First-principles data

[r²SCAN+rVV10] Ga3N3OZn in P1, No. 1: net magnetic moment μ = 0.0 μ_B/atom